Computed values

formula  space group  system  functional  remark  principal hyperfine value of Be-9, smallest in magnitude [MHz]  intermediate-magnitude principal ⁹Be hyperfine value [MHz]  ⁹Be hyperfine tensor principal value of greatest absolute size [MHz]
C (carbon)  Fd-3m  O_{C}-Be_{C} associate, charge +1, spin 1/2, about Cs symmetry, nucleus: Be with 3 C at 1.63 to 1.75 Å and 1 O at 1.64 Å, part of the defect, 1.75 Å from the atom with the most spin  HSE06  -  -4.18  7.46  7.77
beta-gallium sesquioxide  C2/m  point defect Be_{Ga}, charge +1, spin 1, on the Ga site with 4 O at a mean 1.84 Å, about C1 symmetry, nucleus: Be with 4 O at 1.59 to 1.79 Å, part of the defect, 1.79 Å from the atom with the most spin  HSE06  a lower, rearranged state exists  2.16  2.72  4.33